Calculated properties

EtSH adsorbed on bare Ru(0001), coverage 0.99 per nm², intact | vdW-DF2 (remark: at best metastable, as a reacted form is lower in r2SCAN+rVV10) | shortest adsorbate–surface S–Ru distance 2.44 Å
thiophene adsorbed on bare RuAl(110), molecular adsorption, coverage 1.00 nm⁻² | rev-vdW-DF2 (remark: at best metastable, as a reacted form is lower in r2SCAN+rVV10) | shortest adsorbate–surface S–Ru distance 2.36 Å